CuSc3Ge3 (C2/m) by r2SCAN+rVV10 => ΔH_f -0.8 eV per atom
ZrSc8N6 (C2/m) by r²SCAN => ΔH_f -1.7 eV per atom
Al2Cu2Se3S (C2) by r2SCAN+rVV10 => ΔH_f -0.8 eV per atom
CrGaTeO6 (P4_2nm) by r2SCAN+rVV10 => ΔH_f -1.9 eV per atom
Be16VGe15As32 (P-4) by r2SCANh => ΔH_f -0.3 eV per atom
scheelite-type MoSrO4 by r2SCAN+rVV10 => ΔH_f -2.8 eV per atom; vs expt.: formation enthalpy -1549.3 kJ/mol (tetragonal, 298 K)
GaCoFe4 (P4/mmm) by r²SCAN => ΔH_f -0.1 eV per atom
Sc2GeO5 (C2/c) by HSE => ΔH_f -3.0 eV per atom